monoclinic VNiRbS$_{3}$ (P2$_{1}$/m)
functional: DFT-HSE06
calculated band gap: 1.0 eV